First-principles data

At the HSE level, Ru on Ti's site in rutile TiO2 in P42/mnm (charge -1, spin 1/2, about D2h symmetry, nucleus: Ru with 6 O at 2.00 to 2.05 Å, part of the defect and with the most spin) (remark: not checked against measurements) shows a ¹⁰¹Ru nuclear quadrupole coupling constant e²qQ/h of -143 MHz and a η of 0.46.
According to HSE, substitutional Ru on the Ge site in rutile GeO2 in P42/mnm (charge +1, spin 3/2, about D2h symmetry, nucleus: Ru with 6 O at 1.91 to 1.94 Å, part of the defect and with the most spin) (remark: not checked against measurements) has a ¹⁰¹Ru nuclear quadrupole coupling constant e²qQ/h of 59.7 MHz and a η of 0.54.